DFT results

Crystal, Symmetry, Method, Result
Ca6Ag5Bi, Immm, r²SCAN, imaginary dielectric function ε_2 (interband only) at 3 eV 5.4; imaginary dielectric function ε_2 (interband only) at 5 eV 3.6
SrPtAs, P63/mmc, r²SCAN, imaginary dielectric function ε_2 (interband only) at 3 eV 5.0; imaginary dielectric function ε_2 (interband only) at 5 eV 5.4
HfAu4Al2, R-3m, r²SCAN, imaginary dielectric function ε_2 (interband only) at 0.5 eV 128; imaginary dielectric function ε_2 (interband only) at 0.75 eV 57; imaginary dielectric function ε_2 (interband only) at 1 eV 34; imaginary dielectric function ε_2 (interband only) at 1.25 eV 24; imaginary dielectric function ε_2 (interband only) at 1.5 eV 16; imaginary dielectric function ε_2 (interband only) at 2 eV 10
Ni2SbTe, P-3m1, r2SCAN+rVV10, imaginary dielectric function ε_2 (interband only) at 3 eV 12; imaginary dielectric function ε_2 (interband only) at 5 eV 8.8
YbRhIn4, Pmma, r²SCAN, imaginary dielectric function ε_2 (interband only) at 0.5 eV 52; imaginary dielectric function ε_2 (interband only) at 0.75 eV 24; imaginary dielectric function ε_2 (interband only) at 1 eV 29; imaginary dielectric function ε_2 (interband only) at 1.25 eV 30; imaginary dielectric function ε_2 (interband only) at 1.5 eV 34; imaginary dielectric function ε_2 (interband only) at 2 eV 33
CaRhPN, P4/nmm, r²SCAN, imaginary dielectric function ε_2 (interband only) at 0.5 eV 2.4; imaginary dielectric function ε_2 (interband only) at 0.75 eV 4.9; imaginary dielectric function ε_2 (interband only) at 1 eV 6.0; imaginary dielectric function ε_2 (interband only) at 1.25 eV 5.6; imaginary dielectric function ε_2 (interband only) at 1.5 eV 5.0; imaginary dielectric function ε_2 (interband only) at 2 eV 2.4
ZnAlB, P-3m1, r²SCAN, imaginary dielectric function ε_2 (interband only) at 0.5 eV 104; imaginary dielectric function ε_2 (interband only) at 0.75 eV 49; imaginary dielectric function ε_2 (interband only) at 1 eV 54; imaginary dielectric function ε_2 (interband only) at 1.25 eV 47; imaginary dielectric function ε_2 (interband only) at 1.5 eV 37; imaginary dielectric function ε_2 (interband only) at 2 eV 24
Mg2Rh9Ir, P4/mmm, r²SCAN, imaginary dielectric function ε_2 (interband only) at 0.5 eV 181; imaginary dielectric function ε_2 (interband only) at 0.75 eV 108; imaginary dielectric function ε_2 (interband only) at 1 eV 84; imaginary dielectric function ε_2 (interband only) at 1.25 eV 68; imaginary dielectric function ε_2 (interband only) at 1.5 eV 50; imaginary dielectric function ε_2 (interband only) at 2 eV 29
Y5NiAg4, P4/mmm, r²SCAN, imaginary dielectric function ε_2 (interband only) at 0.5 eV 58; imaginary dielectric function ε_2 (interband only) at 0.75 eV 40; imaginary dielectric function ε_2 (interband only) at 1 eV 21; imaginary dielectric function ε_2 (interband only) at 1.25 eV 11; imaginary dielectric function ε_2 (interband only) at 1.5 eV 6.5; imaginary dielectric function ε_2 (interband only) at 2 eV 6.9
AgAl4, Immm, r²SCAN, imaginary dielectric function ε_2 (interband only) at 3 eV 12; imaginary dielectric function ε_2 (interband only) at 5 eV 2.1
HgNi2S3, P-3m1, r²SCAN, imaginary dielectric function ε_2 (interband only) at 0.5 eV 47; imaginary dielectric function ε_2 (interband only) at 0.75 eV 28; imaginary dielectric function ε_2 (interband only) at 1 eV 19; imaginary dielectric function ε_2 (interband only) at 1.25 eV 13; imaginary dielectric function ε_2 (interband only) at 1.5 eV 18; imaginary dielectric function ε_2 (interband only) at 2 eV 17
Hf3Ru4Ge, Pmmm, r²SCAN, imaginary dielectric function ε_2 (interband only) at 3 eV 20; imaginary dielectric function ε_2 (interband only) at 5 eV 16
MoNiPd4, P2/m, r²SCAN, imaginary dielectric function ε_2 (interband only) at 3 eV 16; imaginary dielectric function ε_2 (interband only) at 5 eV 6.0
La6Zn5Si, Cmmm, r²SCAN, imaginary dielectric function ε_2 (interband only) at 3 eV 11; imaginary dielectric function ε_2 (interband only) at 5 eV 5.4
LaAg3Ga2, C2/m, r²SCAN, imaginary dielectric function ε_2 (interband only) at 3 eV 8.2; imaginary dielectric function ε_2 (interband only) at 5 eV 7.7
Tc2C, P63/mmc, r²SCAN, imaginary dielectric function ε_2 (interband only) at 0.5 eV 5.0; imaginary dielectric function ε_2 (interband only) at 0.75 eV 9.9; imaginary dielectric function ε_2 (interband only) at 1 eV 11; imaginary dielectric function ε_2 (interband only) at 1.25 eV 14; imaginary dielectric function ε_2 (interband only) at 1.5 eV 16; imaginary dielectric function ε_2 (interband only) at 2 eV 22